First-principles data

GGA-PBE gives intermetallic MnFePtCo (space group P4mm, tetragonal) a magnetic moment of 2.19 μB per atom.